Calculated properties

monoclinic LiTlCdSe₃ (Cm)
functional: r2SCAN+rVV10
electron density of states mass: 0.14 m_e
effective density of conduction states at 300 K: 1.4e+18 per cm³
distance to the next conduction band: 2.73 eV
hole mass: 0.88 m_e
hole density of states mass: 1.6 m_e
effective density of valence states at 300 K: 5e+19 per cm³

cubic Ra₂InNbO₆ (Fm3̄m)
functional: hybrid DFT (HSE06)
calculated least direct gap: 5.09 eV
calculated band gap with spin-orbit coupling: 5.07 eV
calculated least direct gap with spin-orbit coupling: 5.09 eV

monoclinic Ba₃Ir₄Zn₂ (C2/m)
functional: DFT (r2SCAN)
net moment: 0.11 μB per atom

orthorhombic HfZr₂NiIr₂Al₃ (Amm2)
functional: DFT (r2SCAN)
absorption of a small sphere in water (400 to 700 nm): 12 μm²/μm³
absorption of a small sphere in water (700 to 1350 nm): 4.3 μm²/μm³

rhombohedral Cs₄CaMg₃F₁₂ (R3̄m)
functional: r2SCAN shifted to the HSE06 gap
refractive index at long wavelengths: 1.49
electronic permittivity: 2.21
refractive index at 589 nm: 1.50
birefringence at long wavelengths: 0.003
birefringence at 589 nm: 0.003
Abbe number: 96

rhombohedral BaIr₃Si₇ (R3̄c)
functional: DFT (r2SCAN)
states at the Fermi level: 0.28 per eV per atom

Ba3YAl2O8 (P2/c)
functional: DFT (r2SCAN)
electrons per atom (filled shells, O 2p): 5.2
band centre from the valence band top (filled shells, O 2p): -1.43 eV

orthorhombic CaBi₂S₄ (Pnma)
functional: r2SCAN+rVV10
bulk over shear modulus: 2.68
longitudinal sound speed: 3.81 km/s
transverse sound speed: 1.90 km/s
mean sound speed: 2.13 km/s
Debye temperature: 217 K
minimum lattice thermal conductivity: 0.49 W/(m K)

orthorhombic Rb₂NaMgCl₅ (Cmc2₁)
functional: r2SCAN+rVV10 shifted to the HSE06 gap
onset of direct absorption at 1 per μm: 6.15 eV
calculated onset above band gap: 0.27 eV
onset of direct absorption at 10 per μm: 7.25 eV
direct absorption at 589 nm: 0.00 per μm
efficiency of an ideal solar cell 0.5 μm thick by direct absorption: 0.0 %

monoclinic GaNbO₄ (C2/m)
functional: DFT (r2SCAN)
mean Bader basin volume (Ga): 7.1 Å³
mean Bader basin volume (Nb): 9.6 Å³
mean Bader basin volume (O): 14.2 Å³

monoclinic Cu₂ICl₃ (Pm)
functional: r2SCAN+U+rVV10
energy above hull: 36 meV/atom
density: 4.15 g/cm³
formation energy with spin-orbit coupling: -0.593 eV/atom

orthorhombic CaCoGe₂ (Cmcm)
functional: DFT (r2SCAN)
field gradient Vzz (Ca): 1.03 ×10²¹ V/m²
field gradient's asymmetry (Ca): 0.38
quadrupole coupling size (Ca): 1.02 MHz
highest NQR line (Ca): 0.215 MHz
field gradient Vzz (Co): -0.40 ×10²¹ V/m²
field gradient's asymmetry (Co): 0.79